First-principles data

We ran HSE06 on r²SCAN geometries on AlN:S (P63mc, [S] = 1.3×10²¹ cm⁻³, 2.78% of N sites) (periodic array of neutral dopants, undoped r2SCAN lattice, site symmetry m, no SOC) (remark: not checked against measurements) and found that its computed mean energy of the majority-spin impurity band in the gap (above the valence band edge) is 4.25 eV, its computed bottom of the majority-spin impurity band in the gap (above the valence band edge) is 4.09 eV, its computed top of the majority-spin impurity band in the gap (above the valence band edge) is 4.31 eV, its filling of the majority-spin impurity band in the gap is 100 %, its share on S of the majority-spin impurity band in the gap is 0.0 % and its share on S's neighbors of the majority-spin impurity band in the gap is 21 %. We ran DFT-r2SCAN on crystalline InGaZnO4 (R3m) at a substitutional Re doping level of 1.4×10²¹/cm³ (Ga-site fraction 11.1%) (periodically doped crystal, Ga and Zn segregated by layer, neutral dopants in a C_s configuration, cell held at the pristine r2SCAN size and shape, no spin-orbit interaction) (remark: not checked against measurements; another form is close in energy, and other methods may prefer it) and found that its computed mean energy of the majority-spin impurity band in the gap (above the valence band edge) is 1.45 eV, its computed bottom of the majority-spin impurity band in the gap (above the valence band edge) is 1.21 eV, its computed top of the majority-spin impurity band in the gap (above the valence band edge) is 1.63 eV, its filling of the majority-spin impurity band in the gap is 100 %, its share on Re of the majority-spin impurity band in the gap is 65 % and its share on Re's neighbors of the majority-spin impurity band in the gap is 21 %.